DFT results

GaC3N5 (P21/c) | r2SCAN+rVV10 | formation energy: -0.08 eV/atom
Na10CaIn8TiS20 (P2) | GW (G0W0@r2SCAN) | calculated band gap: 2.71 eV
bismuth diselenide (C2/m) | AMSET (on r2SCAN's bands) | mobility of electrons in the cell: 165.3 cm²/(V s) | mobility of holes in the cell: 94.4 cm²/(V s)
B3P3N8 (P-1), no spin | HSE | calculated least direct gap: 5.48 eV | density: 3.45 g/cm³
Ba3CaGeN4 (P21/c) | r²SCAN | density: 5.51 g/cm³ | energy above competing phases: 28 meV/atom | cohesive energy: 4.22 eV/atom
Cu2Mo2S5 (P-1) | r2SCAN+rVV10 | density: 5.18 g/cm³ | energy above competing phases: 33 meV/atom | cohesive energy: 4.66 eV/atom | states at Fermi level: 0.10 per eV per atom
NiUO4 (I4_1md) | r2SCAN+U | magnetic moment: 0.00 μB/atom
SrMo6Se6 (P-3) | HSE | calculated least direct gap: 0.38 eV
Ba3Zn3Bi4 (P6_3mc) | r²SCAN | density: 6.82 g/cm³ | energy above competing phases: 117 meV/atom | cohesive energy: 2.57 eV/atom
CuZnCoFeS4 (Pc) | r2SCAN+rVV10 | calculated least direct gap: 0.79 eV
InHfSbS5 (Cm) | r2SCAN+rVV10 | density: 4.88 g/cm³ | energy above competing phases: 82 meV/atom | cohesive energy: 4.38 eV/atom
Sr2LaTaO6 (P2_1) | r²SCAN | calculated band gap: 4.60 eV
SbSiSe4 (P-1) | r2SCAN+rVV10 | formation energy: -0.34 eV/atom
4H-AlN (P63mc) | HSE | calculated least direct gap: 5.57 eV [observed: AlN (4H, P63mc): band gap = 5.9 eV (film, 298 K, approximate value, epitaxial layer on 4H-SiC, reflectance spectra)]
Cu3VO6 (P-1) | r²SCAN | formation energy: -1.29 eV/atom
KGeH3 (Pnma) | r2SCANh | formation energy: -0.18 eV/atom
MgCN2 (Cmcm) | HSE | calculated least direct gap: 4.83 eV
Ba2Sb2Te5 (10-1) surface (P2_1/c) | r²SCAN | surface energy: 0.29 J/m2
Be(SCN)2 (P3m1) | r2SCAN+rVV10 | calculated band gap: 0.09 eV
NO2 (P21/m) | rev-vdW-DF2 | formation energy: -0.21 eV/atom
Ag2CoGe2Te5 (Pc) | r2SCAN+rVV10 (remark: the magnetic order is undecided) | largest atomic moment: 1.18 μB | magnetisation: 0.05 T | size of the spin polarisation at Fermi level: 50 % | lead of parallel spins over the best other order: 0.0 meV per magnetic atom
Cs2SrCdI6 (11-1) surface (P2_1/c) | r2SCAN+rVV10 | surface energy: 0.21 J/m2
YFeAl (Pnma) | r²SCAN | largest atomic moment: 2.74 μB | magnetisation: 0.00 T | size of the spin polarisation at Fermi level: 0.00 % | lead of parallel spins over the best other order: -55 meV per magnetic atom [observed: YFeAl (MgZn2 type, P63/mmc): saturation moment per atom = 0.033 μB]
Zn2O(CN2) (P-4m2) | r2SCAN+rVV10 | volume: 12.3 Å³/atom